Calculated properties

| crystal | symmetry | case | theory | remark | highest zone-center phonon [cm⁻¹] |
|---|---|---|---|---|---|
| CdZrPbO5 | P-1 | - | DFT-r2SCAN | without LO-TO splitting | 696 |
| monoclinic InAg$_2$Bi | Pm | at 8 gigapascals | DFT-PBEsol | without LO-TO splitting | 169 |
| C11b HfPd$_2$ | - | - | DFT-PBEsol | without LO-TO splitting | 191 |
| trigonal ordered Ga$_{1.5}$Al$_{0.5}$NP | P3m1 | lattice parameters set to Ga$_3$AlN$_2$As$_2$ values | PET-OMat-S (machine-learned potential) | without LO-TO splitting | 528 |
| rhombohedral Ta$_2$GeC | R3m | - | DFT-HSE06 | without LO-TO splitting | 647 |
| MgLaZn2Cd | I-4m2 | - | DFT-PBEsol | without LO-TO splitting | 230 |
| tetragonal ordered PbS$_{0.5}$Se$_{0.5}$ | I4$_1$/amd | at 1 gigapascals | DFT (LDA) | without LO-TO splitting | 196 |
| orthorhombic Ir$_2$In$_2$B | Immm | at 4.5 gigapascals | MACE-MPA-0 (machine-learned potential) | without LO-TO splitting | 546 |